At the r²SCAN level, rhombohedral SrCuAu₄Al₂ (space group R-3m, #166) shows an ε′(633 nm) of -11 and an imaginary permittivity ε″ at 633 nm of 18.
According to r²SCAN, orthorhombic La₃Y₂Mg₃ (space group Immm, #71) has a mean Bader basin volume V_Bader of La of 33.3 Å^3, a mean Bader basin volume V_Bader of Y of 30.9 Å^3 and a mean Bader basin volume V_Bader of Mg of 30.7 Å^3.
At the r²SCAN level, orthorhombic Sr₄AlSn₃ (space group Pmm2, #25) shows a minimum aluminum–tin bond distance d_min of 2.83 Å, a minimum Sn–Sn interatomic distance of 2.94 Å and a minimum strontium–tin bond distance d_min of 3.47 Å.
According to r²SCAN, rhombohedral Ca₂LaBiO₆ (space group R-3, #148) has an atomic volume of 15 Å³ per atom.
At the r2SCAN+rVV10 level, monoclinic CoRh₂Te₆ (space group C2/m, #12) shows a rigidity modulus of 22.4 GPa, a Young's modulus (Y) of 59.3 GPa, a negative ratio of transverse to axial strain of 0.32, a ρ_calc of 8.07 g/cm³, a bulk modulus B of 50.5 GPa and a universal anisotropy index (5G_V/G_R + K_V/K_R − 6) of 1.7.
At the r2SCAN+rVV10 level, tetragonal Ba₄SbTe₂ (space group I4₁/amd, #141) shows a mean Bader basin volume V_Bader of Ba of 33.9 Å^3, a mean Bader basin volume V_Bader of Sb of 68.1 Å^3 and a mean Bader basin volume V_Bader of Te of 56.5 Å^3.
At the r2SCAN+rVV10 level, triclinic Na₂SnS₃·7H₂O (space group P-1, #2) shows a V_zz(Sn) of -13.4 ×10²¹ V/m² and a Sn-site field-gradient asymmetry parameter of 0.82.
According to r2SCAN+rVV10, monoclinic C₉H₁₃N₃OSSn (space group P2₁, #4) has a calculated E_g (direct) of 2.28 eV and a calculated energy gap including spin-orbit interaction of 2.25 eV.
According to r²SCAN, rhombohedral Fe₂CuAl₂ (space group R-3m, #166) has an ε′(633 nm) of 2.4 and an imaginary permittivity ε″ at 633 nm of 21.
At the r2SCAN+U level, monoclinic Na₂CoV₂O₄F₆·2H₂O (space group P2₁/c, #14) shows a total magnetic moment per atom of 0.1 μ_B/atom.
At the r2SCAN+rVV10 level, K4NaPa3Se8 (space group R-3m) shows a mean Bader basin volume V_Bader of K of 21.4 Å^3, a mean Bader basin volume V_Bader of Na of 9.4 Å^3, a mean Bader basin volume V_Bader of Pa of 22.0 Å^3 and a mean Bader basin volume V_Bader of Se of 38.8 Å^3.
At the r²SCAN level, LaCu2Zn2 (space group I4/mmm) (remark: elastically unstable) shows an elastic stiffness C11 of 103 GPa, an elastic stiffness C12 of 65.6 GPa, an elastic stiffness C13 of 78.5 GPa, an elastic stiffness C33 of 97.8 GPa, an elastic stiffness C44 of 34.8 GPa and an elastic stiffness C66 of -0.7 GPa.
According to r²SCAN, tetragonal Ba₂CuSbO₆ (space group I4/mmm, #139) has a heat of formation of -2.0 eV/atom.
At the r²SCAN level, Rh3CuZn2 (space group Cmmm) shows a V_zz(Cu) of -0.54 ×10²¹ V/m², a Cu-site field-gradient asymmetry parameter of 0.63, an absolute value of eQV_zz/h at the copper nucleus of 2.86 MHz and a frequency of the uppermost Cu NQR line of 1.52 MHz.
According to r²SCAN, cubic Hf₂RuRh (space group Fm-3m, #225) has an atomic volume of 17 Å³ per atom.
According to r²SCAN, rhombohedral Ti₃Rh₄Zn (space group R-3m, #166) has a Ti 3d orbital occupancy per atom of 2.8, an occupied Ti 3d band center relative to the Fermi level of -3.11 eV, a Rh 4d orbital occupancy per atom of 8.4, an occupied Rh 4d band center relative to the Fermi level of -3.56 eV, a Zn 3d orbital occupancy per atom of 10 and an occupied Zn 3d band center relative to the Fermi level of -7.59 eV.
According to r²SCAN, ScRhPt6 (space group P4/mmm) has a λ at the reflectance dip of 630 nm and a minimum reflectance of the dip of 61 %.
According to r²SCAN, cubic HfPdAuGa (space group F-43m, #216) has an unscreened Drude plasma energy of 5.40 eV, an energy of the lowest-lying plasmon of 13.37 eV, a localized surface plasmon resonance quality factor −ε_1/ε_2 at 633 nm of 0.48, an opaque-surface solar absorptance α_sol of 42 %, a light transmittance τ_v of a 10 nm layer of 33 % and a mean imaginary part of the interband dielectric function from 800 to 2500 nm of 24.
At the r²SCAN level, orthorhombic SrCo₂Al₃ (space group Cmcm, #63) shows an intraband plasma frequency of 1.85 eV, a v_F,rms of 2.02 ×10⁵ m/s, an interconnect figure of merit ρλ of 33.0 ×10⁻¹⁶ Ω m², a smallest principal plasma frequency of 1.46 eV, a largest principal plasma frequency of 2.40 eV and a ρ_0λ along the best axis of 21.4 ×10⁻¹⁶ Ω m².
According to r²SCAN, Ni14ZnAl (space group Amm2) has an intraband plasma frequency of 4.94 eV, a v_F,rms of 3.18 ×10⁵ m/s, an interconnect figure of merit ρλ of 8.53 ×10⁻¹⁶ Ω m², a smallest principal plasma frequency of 4.53 eV, a largest principal plasma frequency of 5.32 eV and a ρ_0λ along the best axis of 6.57 ×10⁻¹⁶ Ω m².
According to r²SCAN, tetragonal Ce₂Ni₃ZnSi₄ (space group P-4m2, #115) has an atomic volume of 16 Å³ per atom.
According to r2SCAN+rVV10, monoclinic NaOsOCl₄ (space group C2/m, #12) has a m*_h,b of 0.26 m0, a m*_h (6° off [101]) of 25 m0 and a hole eff. mass (21° from c) of 48 m0.
At the r²SCAN level, monoclinic La₃Pd₄Zn₂ (space group C2/m, #12) shows a density of states at the Fermi level of 0.58 per eV per atom.
According to r²SCAN, trigonal Sc₂Ru₃Sn (space group P-3m1, #164) has an interband ε_2 at 0.5 eV of 58, an interband ε_2 at 0.75 eV of 30, an interband ε_2 at 1 eV of 20, an interband ε_2 at 1.25 eV of 13, an interband ε_2 at 1.5 eV of 9.1 and an interband ε_2 at 2 eV of 15.
At the r²SCAN level, GdTbCu2O4 (space group P-3m1) shows an atomic volume of 16 Å³ per atom.
At the r²SCAN level, monoclinic Na₂CeMnSe₄ (space group P2/m, #10) shows a total magnetic moment per atom of 0.0 μ_B/atom.
According to r2SCAN shifted to the HSE06 gap, monoclinic Rb₂CaCd₂O₄ (space group C2/m, #12) has a long-wavelength refractive index of 1.88, a high-frequency dielectric constant of 3.52, a refractive index at a wavelength of 589 nm of 1.96, a static electronic birefringence of 0.203, a birefringence Δn at 589 nm of 0.237 and a photon energy at which the direct absorption coefficient reaches 1 μm⁻¹ of 2.68 eV.
At the r²SCAN level, PaPuO4 (space group R-3m) shows a calculated energy gap of 0.4 eV.
At the r²SCAN level, cubic KEuIrH₆ (space group F-43m, #216) shows a B_0 of 39 GPa.
At the r²SCAN level, Lu5Ir2 (space group C2/c) shows a density of states at the Fermi level of 0.74 per eV per atom.
According to r²SCAN, tetragonal BaSrCa₂Pd (space group P4/mmm, #123) has a heat of formation of -0.3 eV/atom.
At the r2SCAN+rVV10 level, monoclinic Cs₂GeS₄ (space group C2/m, #12) shows an elastic stiffness C44 of 5.7 GPa, an elastic stiffness C55 of 10.9 GPa, an elastic stiffness C66 of 6.6 GPa, an elastic stiffness C15 of 5.0 GPa, an elastic stiffness C25 of 1.1 GPa and an elastic stiffness C35 of -0.4 GPa.